Computed values

## Ta2Se [P4/nmm]
RPBE results
remark: doubtful: it includes the strain energy of another functional's geometry
formation energy: -0.33 eV per atom

## Rh2Co7Ag3 [P3m1]
BLYP results
remark: doubtful: it includes the strain energy of another functional's geometry
formation energy: 0.27 eV per atom

## Hf4Sn2SiGeO16 [P-4m2]
MACE-MPA-0+D3(BJ) (machine-learned potential) results
formation energy: -2.83 eV per atom

## Pd2GeSi [Pmn21]
DFT-PBE results
remark: doubtful: it includes the strain energy of another functional's geometry
formation energy: -0.48 eV per atom

## Ba2Sr3Ta2Nb2O15 [P3m1]
SevenNet-l3i5+D3(BJ) (machine-learned potential) results
formation energy: -3.01 eV per atom

## WMoS2Te2 [Cm]
PBE+D3(BJ) results
formation energy: -0.54 eV per atom

## TaNbN2 [P-6m2]
DFT-PBE results
remark: doubtful: it includes the strain energy of another functional's geometry
formation energy: -1.20 eV per atom

## L12 Pd3Sn
PET-MAD-S 1.6 (machine-learned potential) results
formation energy: -0.50 eV per atom

## Na3WMo2O6 [C2/m]
r2SCAN+D3(BJ)-ATM results
remark: doubtful: it includes the strain energy of another functional's geometry
formation energy: -1.82 eV per atom

## Ni4SiGe3 [P21/m]
PET-OMat-S (machine-learned potential) results
formation energy: -0.33 eV per atom

## SiGeN2O [Cc]
SevenNet-0+D3(BJ) (machine-learned potential) results
formation energy: -1.20 eV per atom

## Mg4ZnO5 [I4/mmm]
MACE-MPA-0+D3(BJ) (machine-learned potential) results
formation energy: -2.67 eV per atom

## WAl12 [Im-3]
PET-OMAD-S (machine-learned potential) results
formation energy: -0.06 eV per atom

## TaWN2 [Pmc21]
PET-MAD-S 1.6 (machine-learned potential) results
formation energy: -0.75 eV per atom

## CsRbZn2Br6 [P-6m2]
RPBE results
formation energy: -1.53 eV per atom

## HfZrSe2Te2 [Pm], sheet, 1 layer
PET-OMat-S (machine-learned potential) results
remark: doubtful: it includes the strain energy of another functional's geometry
formation energy: -1.10 eV per atom

## BaSr2ZrTi2O9 [P-3m1]
DFT-PBE results
remark: doubtful: it includes the strain energy of another functional's geometry
formation energy: -3.14 eV per atom

## SnGe [F-43m]
DFT-PBEsol results
remark: doubtful: it includes the strain energy of another functional's geometry
formation energy: 0.04 eV per atom

## InAl4GaAs6 [P3m1]
PET-MAD-S 1.6+D3(BJ) (machine-learned potential) results
formation energy: -0.51 eV per atom

## In4AlP3SbAs [Pm]
PBE+D3 results
remark: doubtful: it includes the strain energy of another functional's geometry
formation energy: -0.20 eV per atom

## SnGeO4 [P21/c]
PBE+D3(BJ) results
remark: doubtful: it includes the strain energy of another functional's geometry
formation energy: -1.70 eV per atom

## CsKAgBiBr6 [F-43m]
PET-OMAD-S (machine-learned potential) results
formation energy: -1.19 eV per atom

## SnWO5 [Pmc21]
DFT-r2SCAN results
formation energy: -1.81 eV per atom

## Al3In3WO12 [R3]
DFT-PBE results
formation energy: -2.15 eV per atom